{"compound": "Ba2Sr2As2O", "space_group": "I4/mmm, tetragonal", "method": "r2SCAN meta-GGA", "elastic stiffness coefficient c13 [GPa]": 22.61, "elastic stiffness coefficient c33 [GPa]": 85.65, "elastic stiffness coefficient c44 [GPa]": 23.78, "polycrystalline Poisson's ratio ν (Hill average)": 0.232, "isotropic aggregate V_P [km/s]": 4.231, "transverse sound velocity v_t of the polycrystalline aggregate [km/s]": 2.498}
{"compound": "SrFeIrSe6", "space_group": "P312", "method": "DFT (PBEsol)", "elastic stiffness coefficient c13 [GPa]": 38.80, "elastic stiffness coefficient c33 [GPa]": 41.88, "elastic stiffness coefficient c44 [GPa]": 20.76, "largest atomic spin magnetic moment [Bohr magnetons]": 1.159, "polycrystalline Poisson's ratio ν (Hill average)": 0.342, "isotropic aggregate V_P [km/s]": 3.399}